r2SCAN+rVV10 and r2SCAN predicts that Ag1 Al1 Si1 Te4 (No. 82) has a frequency ω of the strongest infrared-active mode of 306 cm-1, an intensity of the strongest infrared line of 528 km/mol, an infrared intensity sum of 1506 km/mol and a highest polar LO phonon frequency of 369 cm-1. r2SCAN predicts that CaMg(PO4)F (C2/c) (at 300 K) has a force from third-order IFCs as % of that from second-order IFCs at classical thermal displacements of 14, a percentage contribution of four-phonon processes to the scattering of heat-carrying phonons of 20 and a percent of lattice heat conduction due to interband phonon tunneling of 30.